Simulation summary

Calculations on the reaction Si2H6* → 2 SiH3* on Si-terminated tetragonal MoSi2(112) precovered with 16.9 F per nm² (1.24 nm² cell) with harmonic transition-state theory on RPBE//rev-vdW-DF2 (remark: the surface itself rearranges; the layer rearranges into a higher form than its reference, and a lower one may exist; the layer has a lower arrangement that the search missed; may include a further rebuilding of the surface; only an estimate, as no saddle converged) yield a log10 of the backward rate constant in s⁻¹ (300 °C, per site at unit coverages) of -3.5.

With harmonic transition-state theory on RPBE//rev-vdW-DF2, we obtain for the reaction Si2H6* → 2 SiH3* on Si-terminated TaSi2(10-12) precovered with 6.5 I per nm² (1.53 nm² cell) (remark: the surface itself rearranges; the layer rearranges into a higher form than its reference, and a lower one may exist; an adsorbed state may be short-lived; the search may have missed a lower arrangement of the layer; no saddle, and the path may rise further) a log10 of the backward rate constant in s⁻¹ (300 °C, per site at unit coverages) of 7.7.

With harmonic transition-state theory on RPBE//rev-vdW-DF2, we obtain for adsorbed HCOOH splitting into adsorbed HCO and OH on Mo(321) predosed with 2.4 (Cp) per nm² (simulation cell of 1.67 nm² in the surface plane) (remark: the layer rearranges into a lower form than its reference; the layer has a lower arrangement that the search missed) a log10 of the backward rate constant in s⁻¹ (300 °C, per site at unit coverages) of -3.4.

Calculations on O* + HCl* → Cl* + OH* on Rh(100) with harmonic transition-state theory on optB88-vdW//rev-vdW-DF2 (remark: the same calculation in rev-vdW-DF2 missed its lab check on barriers; no saddle, as the path falls straight to the products; a reactant or product has no intact minimum) yield a log10 of the backward rate constant in s⁻¹ (300 °C, per site at unit coverages) of -0.5.

With harmonic transition-state theory on optB88-vdW//rev-vdW-DF2, we obtain for the reaction Ir(C2H4)2(Cp)* → Ir(C2H4)(Cp)* + C2H4* on Ir(100) (remark: the same calculation in rev-vdW-DF2 missed its lab check on barriers; an adsorbate's ring lies on the surface, and has nearly left its metal) a log10 of the backward rate constant in s⁻¹ (300 °C, per site at unit coverages) of -26.9.

Calculations on the reaction [CH3][N]1[Si]2[N]([CH3])[C]12[CH3]* → cyclo[C(CH3)(NCH3)N(CH3)Si]* on Ni/Si-terminated NiSi(010) (axes b < a < c) with harmonic transition-state theory on RPBE//rev-vdW-DF2 (remark: a bond is so stretched that an adsorbate may be little more than its pieces; further bonds break past the saddle) yield a log10 of the backward rate constant in s⁻¹ (300 °C) of 13.1.

Calculations on the reaction of adsorbed BH₃ with adsorbed F to give adsorbed BH₂ and adsorbed HF on Ru(0001) pre-covered with 11.8 F atoms per nm² (simulation cell of 1.02 nm² in the surface plane) with harmonic transition-state theory on r2SCAN+rVV10//rev-vdW-DF2 (remark: the same calculation in rev-vdW-DF2 missed its lab check on clean surfaces' barriers; an adsorbed state may be short-lived; only an estimate, as no saddle converged) yield a log10 of the backward rate constant in s⁻¹ (300 °C, per site at unit coverages) of -3.5.

With harmonic transition-state theory on RPBE//rev-vdW-DF2, we obtain for the reaction Ti(cyclo[CCHCHCHCH])Cl3* → TiCl3* + cyclo[CCHCHCHCH]* on Si-terminated C49-TiSi2(021) (axes a < c < b) (remark: the surface itself rearranges; the saddle has no imaginary mode on a rigid slab; a much lower path may exist; DFT didn't follow the whole path) a log10 of the backward rate constant in s⁻¹ (300 °C, per site at unit coverages) of 8.9.

With harmonic transition-state theory on optB88-vdW//rev-vdW-DF2, we obtain for the reaction Ni(dmap)* → Ni* + dmap* on Al/Ni-terminated NiAl(110) precovered with 5.3 Al(CH3) per nm² (0.94 nm² cell, dmap: 1-dimethylamino-2-propoxide) (remark: the same calculation in rev-vdW-DF2 missed its lab check on clean surfaces' barriers; an adsorbed state may be short-lived; the saddle has no imaginary mode on a rigid slab; a lower path may have been missed; DFT didn't follow the whole path) a log10 of the backward rate constant in s⁻¹ (300 °C, per site at unit coverages) of 2.4.

Calculations on the reaction H2* → 2 H* on Si-terminated IrSi(011) (axes b < a < c) precovered with 15.3 Si per nm² (1.57 nm² cell) with harmonic transition-state theory on rev-vdW-DF2 (remark: this method missed its lab check on clean surfaces' barriers; the surface itself rearranges; the layer is metastable) yield a log10 of the backward rate constant in s⁻¹ (300 °C, per site at unit coverages) of -4.9.